At the r2SCAN level, a Ga atom (bonded to 4 O; 2.99 Å from the defect) at interstitial H (charge -1; as H on metal; nearest metals Ga at 1.6 Å, Zn at 1.8 Å, Ga at 3.0 Å, Zn at 3.2 Å and Ga at 3.3 Å) in low-density a-InGaZnO4 model with ρ = 5.24 g·cm⁻³ (remark: such values missed their lab check; a learned potential made the glass; usually not the lowest form at this charge) shows a ⁷¹Ga quadrupolar coupling constant C_Q of 19.1 MHz and a quadrupolar asymmetry of 0.62.